{"compound": "MnNi₃Be₄", "space_group": "I4/mmm", "method": "PBEsol", "calculated density [g cm⁻³]": 6.27, "DOS(EF) [per eV per atom]": 0.44}
{"compound": "Na₃NiO₂N", "space_group": "Cmc2₁", "method": "r²SCAN", "calculated density [g cm⁻³]": 3.19, "E_compound − E_competing phases [meV per atom]": 229, "cohesive energy (E_coh) [eV/atom]": 3.47}
{"compound": "Hg₂Ge₂B₄O₁₁", "space_group": "C2", "method": "PBE", "calculated density [g cm⁻³]": 1.74, "cohesive energy (E_coh) [eV/atom]": 5.31}
{"compound": "Ba₂Rh₃Pb", "space_group": "R-3m", "method": "r²SCAN", "calculated density [g cm⁻³]": 9.67, "E_compound − E_competing phases [meV per atom]": 69, "cohesive energy (E_coh) [eV/atom]": 4.17, "DOS(EF) [per eV per atom]": 0.54}
{"compound": "TiMoB₄", "space_group": "P6/mmm", "method": "r²SCAN", "calculated density [g cm⁻³]": 6.03, "E_compound − E_competing phases [meV per atom]": 71, "cohesive energy (E_coh) [eV/atom]": 6.56, "DOS(EF) [per eV per atom]": 0.36}
{"compound": "Fe₃NiP₄", "space_group": "Pmc2₁", "method": "r²SCAN", "calculated density [g cm⁻³]": 6.37, "E_compound − E_competing phases [meV per atom]": 33, "cohesive energy (E_coh) [eV/atom]": 4.45, "DOS(EF) [per eV per atom]": 0.25}
{"compound": "IrTcI₄Cl₂", "space_group": "C2/m", "method": "r2SCAN+rVV10", "calculated density [g cm⁻³]": 5.83, "cohesive energy (E_coh) [eV/atom]": 3.20}
{"compound": "Na₂O (sodium oxide)", "space_group": "P-62m", "method": "r²SCAN", "calculated density [g cm⁻³]": 2.70, "E_compound − E_competing phases [meV per atom]": 73, "cohesive energy (E_coh) [eV/atom]": 2.95, "experiment": "Na2O (Fm-3m): density 2.395 g/cm³, cohesive energy 3.03 eV per atom (heats of formation)"}
{"compound": "Fe₂O₃ (ferric oxide)", "space_group": "Cm", "method": "r2SCAN+U", "calculated density [g cm⁻³]": 4.76, "experiment": "Fe2O3 (hematite, R-3c): density 5.27 g/cm³ (X-ray)"}
{"compound": "Fe2O(PO4)", "space_group": "C2/c", "method": "r2SCAN+U", "calculated density [g cm⁻³]": 4.11, "E_compound − E_competing phases [meV per atom]": 2, "experiment": "Fe2O(PO4) (α, Pnma): density 4.039 g/cm³ (single crystal)"}
{"compound": "SrCaZnN₂", "space_group": "I4mm", "method": "r²SCAN", "calculated density [g cm⁻³]": 4.18, "E_compound − E_competing phases [meV per atom]": 33, "cohesive energy (E_coh) [eV/atom]": 3.75}
{"compound": "CrV₂O₇", "space_group": "C2", "method": "r2SCAN+U", "calculated density [g cm⁻³]": 3.47}
{"compound": "Rb₃FeO₄", "space_group": "I-42m", "method": "PBE", "calculated density [g cm⁻³]": 3.55, "E_compound − E_competing phases [meV per atom]": 13, "cohesive energy (E_coh) [eV/atom]": 3.84}
{"compound": "Mg2TaN3", "space_group": "C2/m", "method": "r²SCAN", "calculated density [g cm⁻³]": 7.23, "E_compound − E_competing phases [meV per atom]": -205, "cohesive energy (E_coh) [eV/atom]": 5.61}
{"compound": "Li2ZrF6", "space_group": "P-31m", "method": "PBE", "calculated density [g cm⁻³]": 3.49, "E_compound − E_competing phases [meV per atom]": -18, "cohesive energy (E_coh) [eV/atom]": 5.24}
{"compound": "BaCo2Se3", "space_group": "Cmcm", "method": "r2SCAN+rVV10", "calculated density [g cm⁻³]": 5.60, "E_compound − E_competing phases [meV per atom]": 56, "cohesive energy (E_coh) [eV/atom]": 4.33}
{"compound": "YRuB3", "space_group": "Cmcm", "system": "no spin", "method": "PBE", "calculated density [g cm⁻³]": 6.52, "cohesive energy (E_coh) [eV/atom]": 6.35, "DOS(EF) [per eV per atom]": 0.42}
{"compound": "CdGeO3", "space_group": "C2/c", "method": "PBE", "calculated density [g cm⁻³]": 5.65, "E_compound − E_competing phases [meV per atom]": 0, "cohesive energy (E_coh) [eV/atom]": 4.20, "experiment": "density 5.7 g/cm³ (diopside type, direct density measurement)"}
{"compound": "PbMg(TeO₃)₂", "space_group": "P-3m1", "method": "r²SCAN", "calculated density [g cm⁻³]": 5.17, "E_compound − E_competing phases [meV per atom]": 93, "cohesive energy (E_coh) [eV/atom]": 4.08}
{"compound": "InGeTe", "space_group": "R-3m", "method": "r2SCAN+rVV10", "calculated density [g cm⁻³]": 5.61, "E_compound − E_competing phases [meV per atom]": 38, "cohesive energy (E_coh) [eV/atom]": 3.32, "DOS(EF) [per eV per atom]": 0.01}
{"compound": "RbPbSb", "space_group": "Pnma", "method": "r2SCAN+rVV10", "calculated density [g cm⁻³]": 5.97, "E_compound − E_competing phases [meV per atom]": -37, "cohesive energy (E_coh) [eV/atom]": 2.66}
{"compound": "InAlAs₂", "space_group": "Pmc2₁", "method": "r2SCAN+rVV10", "calculated density [g cm⁻³]": 4.80, "E_compound − E_competing phases [meV per atom]": 13, "cohesive energy (E_coh) [eV/atom]": 3.60}
{"compound": "MgTe (magnesium telluride)", "space_group": "P4₂/mnm", "method": "r²SCAN", "calculated density [g cm⁻³]": 3.58, "E_compound − E_competing phases [meV per atom]": 33, "cohesive energy (E_coh) [eV/atom]": 3.02, "experiment": "MgTe (phase not stated): cohesive energy 571 kJ/mol, or 2.96 eV per atom (heats of formation); MgTe (wurtzite, P63mc): density 3.85 g/cm³"}
{"compound": "KMnZrF₇", "space_group": "Cmcm", "method": "r2SCAN+U", "calculated density [g cm⁻³]": 3.56, "E_compound − E_competing phases [meV per atom]": 2}